Within rev-vdW-DF2, CH3 adsorbed on Si-terminated tetragonal WSi2(112) precovered with 4.8 CH3 per nm² (A = 1.24 nm²) is found to have a net Bader charge on the adsorbate of -0.64 e, a work function change on adsorption of 0.02 eV and a highest harmonic wavenumber of the adsorbate of 3052 cm-1.

Rh(CH2CHCH2)3 adsorbed on CH2CHCH2-precovered Rh(211) with 2.2 CH2CHCH2 per nm² (A = 1.78 nm²) was studied in rev-vdW-DF2, where its net Bader charge on the adsorbate equals -0.46 e, its work function change on adsorption equals -0.19 eV and its highest harmonic wavenumber of the adsorbate equals 3098 cm-1.

Within rev-vdW-DF2, Ir(EtCp)(cod) adsorbed on Ir(211) precovered with 5.5 H per nm² (1.82 nm² cell, cod: 1,5-cyclooctadiene) (remark: an adsorbate's ring lies on the surface, and has nearly left its metal) is found to have a net Bader charge on the adsorbate of -0.12 e, a work function change on adsorption of -1.16 eV and a highest harmonic wavenumber of the adsorbate of 3027 cm-1.

C2H5 adsorbed on Mo(110) precovered with 1.1 PhMe per nm² (A = 1.75 nm²) was studied in rev-vdW-DF2, where its net Bader charge on the adsorbate equals -0.53 e, its work function change on adsorption equals -0.24 eV and its highest harmonic wavenumber of the adsorbate equals 3018 cm-1.

CHCHCHC* on CsCl-structured RuSi(110), Ru/Si-terminated, precovered with 14.4 Si nm⁻² (A = 0.97 nm²) was studied in rev-vdW-DF2 (remark: the surface itself rearranges), where its net Bader charge on the adsorbate equals -2.11 e, its work function change on adsorption equals -0.21 eV and its highest harmonic wavenumber of the adsorbate equals 3112 cm-1.

a single H atom bound to the Al/Ir-terminated IrAl(110) slab already bearing 8.8 Cl adatoms per nm² (A = 1.02 nm²) was studied in rev-vdW-DF2 (remark: the surface itself rearranges), where its net Bader charge on the adsorbate equals -0.24 e, its work function change on adsorption equals -0.19 eV and its highest harmonic wavenumber of the adsorbate equals 1994 cm-1.

Within rev-vdW-DF2, the Si(CH3)2(OC(CH3)(CHC(CH3)(O)))/Cu(111) adsorption system is found to have a net Bader charge on the adsorbate of -0.07 e, a work function change on adsorption (one adsorbate per 1.41 nm²) of -0.94 eV and a highest harmonic wavenumber of the adsorbate of 3063 cm-1.

ZnEt2 adsorbed on bare rutile GeO2(110) (coverage 0.93 per nm², intact) was studied in r2SCAN+rVV10 (remark: at best metastable, as a reacted form is lower in r2SCAN+rVV10), where its net Bader charge on the adsorbate equals 0.18 e and its vacuum level shift on adsorption equals -0.49 eV.

Within rev-vdW-DF2, CH2 adsorbed on Si-terminated MnP-type RhSi(011) (axes b < a < c) precovered with 15.2 Si per nm² (A = 1.58 nm²) (remark: an adsorbed state may be short-lived) is found to have a net Bader charge on the adsorbate of -1.21 e, a work function change on adsorption of -0.15 eV and a highest harmonic wavenumber of the adsorbate of 3008 cm-1.

Within rev-vdW-DF2, atomic Si adsorbed on Si-terminated NiSi2(111) precovered with 15.6 Si per nm² (A = 1.15 nm²) (remark: the surface itself rearranges) is found to have a net Bader charge on the adsorbate of 0.14 e, a work function change on adsorption of -0.09 eV and a highest harmonic wavenumber of the adsorbate of 251 cm-1.

Within rev-vdW-DF2, HI adsorbed on Ru(0001) precovered with 6.9 CH3 per nm² (1.02 nm² cell) is found to have a net Bader charge on the adsorbate of -0.01 e, a work function change on adsorption of 0.14 eV and a highest harmonic wavenumber of the adsorbate of 2122 cm-1.

Within rev-vdW-DF2, CF2C(O)CHC(CF3)O adsorbed on Al/Cu-terminated η2-CuAl(001) (axes b < c < a) (remark: some starts fell apart, so it may be short-lived) is found to have a net Bader charge on the adsorbate of -1.97 e, a work function change on adsorption (one adsorbate per 1.48 nm²) of 0.50 eV and a highest harmonic wavenumber of the adsorbate of 3125 cm-1.

Within rev-vdW-DF2, Hf(N(CH3)2)3(NH3)Cp adsorbed on Hf/N-terminated HfN(100) (remark: some starts fell apart, so it may be short-lived) is found to have a net Bader charge on the adsorbate of -0.74 e, a work function change on adsorption (one adsorbate per 1.54 nm²) of 0.32 eV and a highest harmonic wavenumber of the adsorbate of 3447 cm-1.

Within rev-vdW-DF2, TaF5 adsorbed on Si-terminated TaSi2(10-12) precovered with 3.9 N(CH3)2 per nm² (1.53 nm² cell) is found to have a net Bader charge on the adsorbate of -0.14 e, a work function change on adsorption of 0.44 eV and a highest harmonic wavenumber of the adsorbate of 682 cm-1.

Within rev-vdW-DF2, SiH2CH3 adsorbed on the CO-precovered Si-terminated Mo3Si(110) surface (3.0 CO/nm²) (A = 1.35 nm²) is found to have a net Bader charge on the adsorbate of -0.20 e, a work function change on adsorption of -0.40 eV and a highest harmonic wavenumber of the adsorbate of 3045 cm-1.

CH3C(CH)O on the mixed cobalt/silicon-terminated CoSi2 (110) surface was studied in rev-vdW-DF2, where its net Bader charge on the adsorbate equals -1.49 e, its work function change on adsorption (one adsorbate per 1.21 nm²) equals -0.45 eV and its highest harmonic wavenumber of the adsorbate equals 3051 cm-1.